First-principles data

At the GGA-PBEsol level, a (0001) slab of trigonal NaY2S3 (No. 164) (another termination) shows a surface energy γ of 0.73 J m⁻².

At the G0W0 from r²SCAN level, monoclinic AgIn(SO4)2 (No. 12) (start: r²SCAN) shows a minimum direct G0W0 band gap (r2SCAN starting point) of 6.17 eV and an offset of the smallest direct gap above the band gap in G0W0 starting from r2SCAN of 0.33 eV.

According to PET-OMat corrected by r²SCAN+U, by classical dynamics, infinite-layer SrFeO2 (P4/mmm) (element: O, temperature: 1200, vacancies: 2) (remark: from a line fitted to a curved Arrhenius plot) has an activation energy for O diffusion with 2% O vacancies from MD with a DFT-corrected potential of 1.21 eV.

At the r²SCANh level, Ba23AgW7TcO48 (I4mm) shows a formation energy from the elements of -2.78 eV/atom.

At the r²SCAN level, monoclinic B2SO6 (No. 14) shows a bulk modulus B_0 of 28 GPa.

According to r²SCAN, cubic NiAgCd2 (No. 225) has a mean atomic volume of 16.7 Å3/atom.

At the r²SCAN level, monoclinic Nb4PdPt8Au2 (No. 8) shows a formation energy from the elements of -0.61 eV/atom.

According to r²SCAN, monoclinic Mn3Pd2Ge4 (No. 6) has a crystal density of 7.58 g cm⁻³, an E_coh of 3.87 eV/atom and a DOS at the Fermi level of 0.347 per eV per atom.

At the r²SCAN level, monoclinic CuIr8O18 (No. 10) shows a mean atomic volume of 11.5 Å3/atom.

At the r²SCAN+rVV10 level, CsZr4N5 (Cmmm) shows a mean atomic volume of 15.3 Å3/atom.

According to r²SCAN, monoclinic WNiPt (No. 11) has a net spin moment of 0.00 μB per atom.

At the r²SCAN level, monoclinic LiSr7Ir16O48 (No. 8) shows an energy relative to the most stable decomposition products of 32 meV atom⁻¹.